Computed values

When Y2GaAl4Si (Amm2) is calculated with PBEsol, the elastic Debye temperature is 382.1 K.
When PI5 (P4/nmm) (at 8 GPa) is calculated with HSE06+D3(BJ), the theoretical band gap is 0.00 eV.